First-principles data

When a slab model of the monoclinic Hf$_{0.5}$Zr$_{0.5}$O$_{2}$ (-111) surface (P21/c, free-standing, 6 cation layers) (Hf and Zr in alternate planes, with 2 H2O taken up on each face, doped with 2 La for Hf and 1 O vacancy per 44 Å² cell, dopants in the second cation layer at the face with the higher vacuum level before doping) is calculated with PBEsol on r2SCAN+rVV10 geometries (remark: not checked against measurements), the La doping energy ΔE with uptake of La$_{2}$O$_{3}$ (hexagonal) and release of HfO$_{2}$ (monoclinic) is 0.666 eV per La.